Calculated properties

Compound; Symmetry; Case; Theory; Remark; Result; expt.
HfTiZnGa; I-4m2, No. 119; -; r2SCAN+SOC; -; enthalpy of formation -0.36 eV atom⁻¹; -
ZrTiV2Si8; P1, No. 1; -; mBEEF; -; DOS within ~0.4 eV of E_F 0.434 states/eV per atom; -
Hf2TaS3Se3; -; V substituting for Ta in a sheet, 14.3% V; r²SCAN; doubtful; E_vac − E_F 5.06 eV; -
(100) LaTaGe surface; P4/nmm, No. 129; 4.0 Å film; r2SCAN+SOC; doubtful: it includes the strain energy of another functional's geometry; surface energy per unit area 1.55 J m⁻²; -
(11-20) GaBNP surface; P3m1, No. 156; 6.4 Å film; r2SCAN+D4; doubtful: it includes the strain energy of another functional's geometry; surface energy per unit area 1.30 J m⁻²; -
(0001) Mg4PdAu2 surface; R-3m, No. 166; 21.9 Å film; PBEsol; -; DOS within ~0.2 eV of E_F 0.352 states/eV per atom; -
NbWSe3Te; P3m1; Br substituting for Te (site 2 of 2), 1 in 6; OFR2; -; DOS within ~0.4 eV of E_F 0.456 states/eV per atom; -
La2NiO4; Cmce, No. 64; -; PBEsol+DMFT; -; "largest screened d-shell local moment in the paramagnetic phase 1.837 μ_B; largest equal-time local magnetic moment of any d shell 1.888 μ_B"; -
chalcopyrite copper indium telluride; -; indium-site titanium, 1 in 10; HSE06; -; "calculated widest gap in the density of states around E_F 1.250 eV; calculated electronic gap between occupied and empty levels 1.250 eV; total magnetization of the cell 1 μ_B; maximum site-projected spin moment 0.973 μ_B"; undoped CuInTe2 (chalcopyrite, I-42d): band gap = 0.95 eV (298 K)
TiCo2P2; P-3m1, No. 164; cobalt-site iron, 25% Fe; vdW-DF2; -; DOS within ~0.4 eV of E_F 0.914 states/eV per atom; -
alpha-diplatinum silicide; -; platinum-site indium, 1 in 16; SevenNet-0 (machine-learned potential); doubtful: it relaxed to a cell whose proportions differ from the given one's by over 8%; ΔE_sub 1.42 eV; -
Hf2ZrC2N; P-3m1; (11-20) surface, 9.8 Å film; r²SCAN; -; surface energy per unit area 3.50 J m⁻²; -
TaMnPt2; P4/mmm, No. 123; neutral missing manganese atom, 32-atom cell; r²SCAN; -; "DOS within ~0.4 eV of E_F 0.468 states/eV per atom; spin polarization near the Fermi level -41.43 %; total magnetization of the cell 12.9 μ_B; maximum site-projected spin moment 3.131 μ_B"; -
PtPS; P213; Br substituting for S, 1 in 16; HSE06; -; DOS within ~0.4 eV of E_F 0.351 states/eV per atom; -
In2AlSb3; Pmmn, No. 59; neutral fluorine at an interstitial site, 24-atom cell, from the pure elements; LDA; -; defect formation enthalpy ΔH_f -3.39 eV; -
(110) ThNiSi surface; I41md, No. 109; 5.7 Å film; r²SCAN; -; calculated bandgap energy 0.00 eV; -
Nb5W4; I4/mmm, No. 139; -; SevenNet-l3i5 (machine-learned potential); without LO-TO splitting; highest Γ-point phonon frequency 187 cm⁻¹; -
TiMoC; R3m, No. 160; carbon-site nitrogen (site 2 of 2), 1 in 8; MS-PBEl; -; DOS within ~0.4 eV of E_F 0.683 states/eV per atom; -
MnPdP; P4/nmm; neutral P vacancy, 24-atom cell, from the pure elements; TM; doubtful: it includes the strain energy of another functional's geometry; defect formation enthalpy ΔH_f 3.15 eV; -
Ag3Al7; -; slab model of the (110) surface, about 12 Å thick ({551} on the underlying cubic axes), with In for the outermost Al; r²SCAN; -; E_vac − E_F 4.05 eV; -
Co4Ni; I4/m, No. 87; -; PET-OMat-S (machine-learned potential); -; volume per atom 10.8 Å^3/atom; -
Ti4FeRh; P4/mmm, No. 123; -; HSE06; -; calculated bandgap energy 0.00 eV; -
BaAuIn2Si; I4mm, No. 107; -; PET-MAD-S 1.6 (machine-learned potential); without LO-TO splitting; highest Γ-point phonon frequency 287 cm⁻¹; -
(010) WAg surface; Cmme, No. 67; 8.9 Å film; HSE06; -; calculated bandgap energy 0.00 eV; -